Computed values

HfB₂ in #191, point defect Zn_Hf by r2SCAN meta-GGA => net Bader charge of zinc 0.89 e, local magnetic moment on Zn 0 μB, relaxation volume -1.5 Å^3, minimum Zn-B distance 2.50 Å, minimum Zn-Hf distance 3.11 Å
an O vacancy near the interface of Al2O3 on cation-terminated In0.5Ga0.5As(001), 1.0 Å into the amorphous Al2O3 from interface 1, the upper cation-terminated (001) face of In0.5Ga0.5As against Al2O3, total charge 0, reaction: the O vacancy + H2 → 2 H on its cations by r²SCAN + transition-state theory with a kT/h prefactor (remark: one path at one site in one model; not checked against measurements) => log10 of the forward rate constant (s⁻¹) from the ZPE-corrected barrier at 125 °C 9.6, log10 of the forward rate constant (s⁻¹) from the ZPE-corrected barrier at 400 °C 11.2, log10(k_reverse [s⁻¹]) at 125 °C, incl. ZPE -7.7, log10(k_reverse [s⁻¹]) at 400 °C, incl. ZPE 1.0
gaseous Sn(OH)(OiPr), name: hydroxo(isopropoxo)tin by binary-encounter-Bethe (BEB) theory on Hartree-Fock orbitals with an ωB97M-V threshold (remark: this method missed its lab check) => total electron ionization (EI) cross-section maximum 14.7 Å²
GaN, Zn_Ga-Zn_Ga associate, in its lowest form at each charge by DD-r²SCAN (remark: not checked against measurements) => (1-/0) level relative to the valence band maximum 0.52 eV, pressure coefficient of ε(0/-1) − EV 3 meV/GPa, pressure coefficient of EC − ε(0/-1) 34 meV/GPa